t-phase Hf₀.₅Zr₀.₅O₂ (space group P42/nmc) with 3.12 cation% Gd and 3.12 cation% Ta (no applied stress, one SQS realization with cell contents Hf₁₅Zr₁₅GdTaO₆₄) was studied in HSE06 on r2SCAN+rVV10 geometries (remark: the same calculation in r2SCAN+rVV10 missed its lab check), where its energy relative to the polar Pca21 phase equals 48.0 meV per formula unit.
Within r2SCAN+rVV10, Ce:ZrO₂ in the antipolar Pbca phase, 18.8 cation% Ce (no applied stress, one SQS realization with cell contents Zr₂₆Ce₆O₆₄) (remark: not checked against measurements) is found to have an energy relative to the polar Pca21 phase of -1.0 meV per formula unit.
Within r2SCAN+rVV10, P42/nmc tetragonal Hf₀.₅Zr₀.₅O₂:(Ga,F), Ga on 6.25% of cation sites, F on 3.12% of anion sites (no applied stress, one SQS realization with cell contents Hf₁₅Zr₁₅Ga₂O₆₂F₂) (remark: this method missed its lab check) is found to have an energy relative to the polar Pca21 phase of 29.2 meV per formula unit.
Within DFT-LDA, 6.25 cat% Sr-doped t-HfO₂ (P42/nmc) with charge-compensating vacancies on 3.12% of the oxygen sites and dopants filling, one after another, neighboring cation layers normal to the polar-phase b axis (Hf₃₀Sr₂O₆₂ periodic cell, no epitaxial constraint, relaxed lattice) (remark: the same calculation in r2SCAN+rVV10 missed its lab check; the tetragonal cell is distorted, and is tetragonal only on average) is found to have an energy relative to the polar Pca21 phase of -23.2 meV per formula unit.
monoclinic (P21/c) HfO2 with La on 6.25% of the cation sites, Ce on 3.12% of the cation sites and compensating vacancies on 1.56% of the O sites (stress-free, one quasi-random Hf29La2CeO63 cell) was studied in DFT (PBEsol) (remark: not checked against measurements), where its energy relative to the polar Pca21 phase equals -28.7 meV per formula unit.
monoclinic P21/c ZrO₂ with 6.25% cation-site In doping and 1.56% of O sites vacant for charge compensation (no applied stress, one SQS realization with cell contents Zr₃₀In₂O₆₃) was studied in DFT (PBEsol) (remark: not checked against measurements), where its energy relative to the polar Pca21 phase equals -48.5 meV per formula unit.
Within DFT-LDA, 12.5 cat% Ce-doped t-ZrO₂ (P42/nmc) with dopants filling, one after another, neighboring cation layers normal to the polar-phase a axis (Zr₂₈Ce₄O₆₄ periodic cell, no epitaxial constraint, relaxed lattice) (remark: the same calculation in r2SCAN+rVV10 missed its lab check) is found to have an energy relative to the polar Pca21 phase of -14.3 meV per formula unit.
Within r2SCAN+rVV10, monoclinic P21/c ZrO₂ with 12.5% cation-site Cr doping and 3.12% of O sites vacant for charge compensation (no applied stress, one SQS realization with cell contents Zr₂₈Cr₄O₆₂) (remark: not checked against measurements) is found to have an energy relative to the polar Pca21 phase of -44.8 meV per formula unit.
calcium-doped tetragonal HfO₂ (space group P42/nmc) with Ca on 3.12% of its cation sites and compensating vacancies on 1.56% of its O sites (no applied stress, one SQS realization with cell contents Hf₃₁CaO₆₃) was studied in DFT-LDA (remark: the same calculation in r2SCAN+rVV10 missed its lab check), where its energy relative to the polar Pca21 phase equals 45.5 meV per formula unit.
monoclinic HfO₂, space group P21/c, with Zr substituted on 25% of the cation sublattice (no applied stress, one SQS realization with cell contents Hf₂₄Zr₈O₆₄) was studied in r2SCAN+rVV10 (remark: not checked against measurements), where its energy relative to the polar Pca21 phase equals -41.4 meV per formula unit.
Ge-substituted ZrO₂ with the tetragonal P42/nmc structure and an Ge cation fraction of 3.12% (no applied stress, one SQS realization with cell contents Zr₃₁GeO₆₄) was studied in DFT (PBEsol) (remark: the same calculation in r2SCAN+rVV10 missed its lab check), where its energy relative to the polar Pca21 phase equals 0.2 meV per formula unit.
orthorhombic antipolar ZrO₂ (space group No. 61, Pbca) containing gadolinium on 3.12% and niobium on 3.12% of its cation sites (no applied stress, one SQS realization with cell contents Zr₃₀GdNbO₆₄) was studied in DFT-LDA (remark: not checked against measurements), where its energy relative to the polar Pca21 phase equals -13.8 meV per formula unit.
Within HSE06 on r2SCAN+rVV10 geometries, neodymium-doped tetragonal HfO₂ (space group P42/nmc) with Nd on 18.8% of its cation sites and compensating vacancies on 4.69% of its O sites (no applied stress, one SQS realization with cell contents Hf₂₆Nd₆O₆₁) (remark: the same calculation in r2SCAN+rVV10 missed its lab check; the polar phase is strongly distorted; the tetragonal cell is distorted, and is tetragonal only on average; nearer to cubic than to tetragonal) is found to have an energy relative to the polar Pca21 phase of -75.4 meV per formula unit.
antipolar Pbca ZrO₂ with a cation-site Sn fraction of 3.12% and an uncompensated O-site vacancy fraction of 1.56% (no applied stress, one SQS realization with cell contents Zr₃₁SnO₆₃) was studied in DFT-LDA (remark: not checked against measurements), where its energy relative to the polar Pca21 phase equals -8.8 meV per formula unit.
Within r2SCAN+rVV10, charge-compensated Mo-doped monoclinic HfO₂ (P21/c) with Mo on 12.5% of the metal sites and metal vacancies on 6.25% of the metal sites (no applied stress, one SQS realization with cell contents Hf₂₆Mo₄O₆₄) (remark: not checked against measurements) is found to have an energy relative to the polar Pca21 phase of -46.7 meV per formula unit.
Within HSE06 on r2SCAN+rVV10 geometries, Ti-substituted HfO₂ with the tetragonal P42/nmc structure and an Ti cation fraction of 18.8% (no applied stress, one SQS realization with cell contents Hf₂₆Ti₆O₆₄) (remark: the same calculation in r2SCAN+rVV10 missed its lab check; the tetragonal cell is distorted, and is tetragonal only on average) is found to have an energy relative to the polar Pca21 phase of 9.9 meV per formula unit.
tetragonal (P42/nmc) Hf0.25Zr0.75O2 with uncompensated vacancies on 6.25% of the O sites (stress-free, one quasi-random Zr24Hf8O60 cell) was studied in DFT-LDA (remark: the same calculation in r2SCAN+rVV10 missed its lab check), where its energy relative to the polar Pca21 phase equals 13.7 meV per formula unit.
antipolar orthorhombic (Pbca) HfO2 with Al on 6.25% of the cation sites and compensating vacancies on 1.56% of the O sites, with the dopants filling adjacent cation planes in turn, normal to the polar phase's c axis (stress-free, Hf30Al2O63 cell) was studied in DFT (PBEsol) (remark: not checked against measurements), where its energy relative to the polar Pca21 phase equals -5.0 meV per formula unit.
Within DFT-LDA, antipolar orthorhombic (Pbca) HfO2 with Zr on 50% of the cation sites, with the dopants filling adjacent cation planes in turn, normal to the polar phase's c axis (Hf₁₆Zr₁₆O₆₄ periodic cell, no epitaxial constraint, relaxed lattice) (remark: not checked against measurements) is found to have an energy relative to the polar Pca21 phase of -15.8 meV per formula unit.
lanthanum-doped tetragonal HfO₂ (space group P42/nmc) with La on 6.25% of its cation sites and compensating vacancies on 1.56% of its O sites (no applied stress, one SQS realization with cell contents Hf₃₀La₂O₆₃) was studied in DFT (r2SCAN) (remark: the same calculation in r2SCAN+rVV10 missed its lab check; the tetragonal cell is distorted, and is tetragonal only on average), where its energy relative to the polar Pca21 phase equals 33.5 meV per formula unit.
Within DFT (PBEsol), Ga-doped antipolar orthorhombic Pbca ZrO₂ with 6.25% Ga on the cation sites and 1.56% charge-compensating O vacancies on the O sites (no applied stress, one SQS realization with cell contents Zr₃₀Ga₂O₆₃) (remark: not checked against measurements) is found to have an energy relative to the polar Pca21 phase of 4.6 meV per formula unit.
HfO₂ in the orthorhombic Pbcn structure with 3.12% Mg on the cation sublattice and 1.56% charge-compensating vacancies on the O sublattice (no applied stress, one SQS realization with cell contents Hf₃₁MgO₆₃) was studied in DFT (r2SCAN) (remark: not checked against measurements), where its energy relative to the polar Pca21 phase equals 35.4 meV per formula unit.
Within HSE06 on r2SCAN+rVV10 geometries, non-polar orthorhombic (Pbcn) HfO2 with Ti on 6.25% of the cation sites (stress-free, one quasi-random Hf30Ti2O64 cell) (remark: not checked against measurements) is found to have an energy relative to the polar Pca21 phase of -25.0 meV per formula unit.
Within HSE06 on r2SCAN+rVV10 geometries, the antipolar Pbca polymorph of HfO₂ co-substituted with lanthanum (6.25% of metal sites) and gadolinium (6.25% of metal sites) and compensated by oxygen vacancies (3.12% of oxygen sites) (no applied stress, one SQS realization with cell contents Hf₂₈La₂Gd₂O₆₂) (remark: not checked against measurements) is found to have an energy relative to the polar Pca21 phase of -3.7 meV per formula unit.
Within RPA@r2SCAN on r2SCAN+rVV10 geometries, tetragonal (P42/nmc) HfO2 (stress-free) (remark: the same calculation in r2SCAN+rVV10 missed its lab check) is found to have an energy relative to the polar Pca21 phase of 74.4 meV per formula unit.
Within DFT (r2SCAN), antipolar Pbca ZrO₂ co-doped with 3.12% Gd on the cation sublattice and 1.56% F on the anion sublattice (no applied stress, one SQS realization with cell contents Zr₃₁GdO₆₃F) (remark: not checked against measurements) is found to have an energy relative to the polar Pca21 phase of -8.6 meV per formula unit.
Within HSE06 on r2SCAN+rVV10 geometries, In-doped antipolar orthorhombic Pbca HfO₂ with 6.25% In on the cation sites and 1.56% charge-compensating O vacancies on the O sites (no applied stress, one SQS realization with cell contents Hf₃₀In₂O₆₃) (remark: not checked against measurements) is found to have an energy relative to the polar Pca21 phase of -7.4 meV per formula unit.
monoclinic (P21/c) Hf₀.₅Zr₀.₅O₂ where La and Al occupy 3.12% and 3.12% of the cation sites and compensating vacancies occupy 1.56% of the O sites (no applied stress, one SQS realization with cell contents Hf₁₅Zr₁₅LaAlO₆₃) was studied in HSE06 on r2SCAN+rVV10 geometries (remark: not checked against measurements), where its energy relative to the polar Pca21 phase equals -50.8 meV per formula unit.
non-polar orthorhombic (Pbcn) HfO2 with Si on 3.12% of the cation sites and uncompensated vacancies on 3.12% of the O sites (stress-free, one quasi-random Hf31SiO62 cell) was studied in HSE06 on r2SCAN+rVV10 geometries (remark: not checked against measurements), where its energy relative to the polar Pca21 phase equals 10.7 meV per formula unit.
Within r2SCAN+rVV10, monoclinic HfO₂ (P21/c) with 3.12% of its metal sites occupied by Si and 1.56% of its O sites empty, the vacancies being uncompensated (no applied stress, one SQS realization with cell contents Hf₃₁SiO₆₃) (remark: not checked against measurements) is found to have an energy relative to the polar Pca21 phase of -37.4 meV per formula unit.
tetragonal (P42/nmc) HfO2 with Gd on 12.5% of the cation sites and Ta on 12.5% of the cation sites (stress-free, one quasi-random Hf24Gd4Ta4O64 cell) was studied in r2SCAN+rVV10 (remark: this method missed its lab check), where its energy relative to the polar Pca21 phase equals 9.6 meV per formula unit.
Within DFT (r2SCAN), barium-doped tetragonal Hf₀.₅Zr₀.₅O₂ (space group P42/nmc) with Ba on 3.12% of its cation sites and compensating vacancies on 1.56% of its O sites (no applied stress, one SQS realization with cell contents Zr₁₆Hf₁₅BaO₆₃) (remark: the same calculation in r2SCAN+rVV10 missed its lab check; the tetragonal cell is distorted, and is tetragonal only on average) is found to have an energy relative to the polar Pca21 phase of 38.7 meV per formula unit.